{"compound": "F-terminated bixbyite In2O3(111) (3.4 F nm⁻²)", "system": "reaction In* + 3 F* + en(g) → In vacancy + InF3(en)(g) (en = ethylenediamine) at a top In atom (originally bonded to 3 O and 3 F), 1.78 nm² cell", "method": "rev-vdW-DF2//r²SCAN+rVV10", "remark": "not checked against measurements", "ΔE_overall per atom removed [eV]": 3.51}
{"compound": "hexacoordinate site on the (01-12) face of GaF3", "system": "reaction Ga* + 3 F* + 2 Hacac(g) → Ga vacancy + GaF(acac)2(g) + 2 HF(g) at a top Ga atom (originally bonded to 6 F), 2.01 nm² cell", "method": "rev-vdW-DF2//r²SCAN+rVV10", "remark": "r2SCAN+rVV10 missed its lab check on which materials etch", "ΔE_overall per atom removed [eV]": 2.79}
{"compound": "bulk CdF2", "space_group": "Fm-3m", "system": "etch reaction CdF2(s) + 2 H(Me2amd)(g) → Cd(Me2amd)2(g) + 2 HF(g) (Me2amd = N,N'-dimethylacetamidinate)", "method": "RPBE//r²SCAN+rVV10", "remark": "only r2SCAN+rVV10 has a lab check's verdict", "ΔE_overall per atom removed [eV]": 1.79}
{"compound": "AlF3 in its bulk form", "space_group": "R-3c", "system": "etch reaction AlF3(s) + 3 Hdmae(g) → Al(dmae)3(g) + 3 HF(g) (dmae = 2-dimethylaminoethoxide)", "method": "HSE06-D3(BJ)//r²SCAN+rVV10", "remark": "only r2SCAN+rVV10 has a lab check's verdict", "ΔE_overall per atom removed [eV]": 2.94}
{"compound": "HfF4(100) with a single HfF4 unit added", "system": "reaction Hf* + 4 F* + HNMe2(g) → HfF3(NMe2)(g) + HF(g) at the added Hf atom (originally bonded to 6 F), 1.52 nm² cell", "method": "HSE06-D3(BJ)//r²SCAN+rVV10", "remark": "r2SCAN+rVV10 missed its lab check on which materials etch", "ΔE_overall per atom removed [eV]": 2.73}
{"compound": "F-covered monoclinic ZrO2(-111), 18.0 F atoms/nm²", "system": "reaction Zr* + 4 F* + TMEDA(g) → Zr vacancy + ZrF4(TMEDA)(g) (TMEDA = tetramethylethylenediamine) at a top Zr atom (originally bonded to 6 F; already out on the surface, 6.4 Å from its lattice site), in a rebuilt form of the surface, 1.33 nm² cell", "method": "r²SCAN+rVV10", "remark": "not checked against measurements; the surface has many rebuilt forms, and lower ones may exist; the surface is metastable, as it has a lower form", "ΔE_overall per atom removed [eV]": 0.49}
{"compound": "YF3(010) with one added YF3 unit", "system": "reaction Y* + 3 F* + SiCl4(g) → YF2Cl(g) + SiFCl3(g) at the added Y atom (originally bonded to 6 F), 1.66 nm² cell", "method": "RPBE//r²SCAN+rVV10", "remark": "r2SCAN+rVV10 missed its lab check on which materials etch", "ΔE_overall per atom removed [eV]": 1.50}
{"compound": "bare CoO(100)", "system": "reaction Co* + 2 CH3COOH(g) → Co vacancy holding 2 H + Co(CH3COO)2(g) at a top Co atom (originally bonded to 5 O), 1.42 nm² cell", "method": "HSE06-D3(BJ)//r²SCAN+rVV10", "remark": "r2SCAN+rVV10 missed its lab check on which materials etch; a structure isn't fully relaxed; another spin state is close in energy", "ΔE_overall per atom removed [eV]": 0.60}